First-principles data

Crystal  Symmetry  System  Functional  Remark  Result
Ni₃Si (trinickel silicide)  No. 221  dissolved Y, rich limits set by the pure elements or spontaneous vacancies, ignoring other compounds  optB86b-vdW on r2SCAN geometries  the same calculation in r2SCAN missed its lab check  equilibrium activation energy of diffusion by Ni vacancies, from its most stable site (Ni-rich) 4.07 eV; equilibrium activation energy of diffusion by Ni vacancies, from its most stable site (Si-rich) 1.48 eV
NiSi₂ (nickel disilicide)  No. 225  dissolved Co, rich limits set by the pure elements or spontaneous vacancies, ignoring other compounds  optB86b-vdW on r2SCAN geometries  the same calculation in r2SCAN missed its lab check; this route is in doubt  equilibrium activation energy of diffusion by Ni vacancies, from its most stable site (Ni-rich) 5.82 eV; equilibrium activation energy of diffusion by Si vacancies, from its most stable site (Ni-rich) 1.61 eV; equilibrium activation energy of diffusion by Ni vacancies, from its most stable site (Si-rich) 4.82 eV; equilibrium activation energy of diffusion by Si vacancies, from its most stable site (Si-rich) 3.56 eV
Ni2Si  Pnma  dissolved Sb, rich limits set by the pure elements or spontaneous vacancies, ignoring other compounds  PBEsol on r2SCAN geometries  the same calculation in r2SCAN missed its lab check; this route is in doubt  equilibrium activation energy of diffusion by Ni vacancies, from its most stable site (Ni-rich) 6.01 eV; equilibrium activation energy of diffusion by Ni vacancies, from its most stable site (Si-rich) 2.27 eV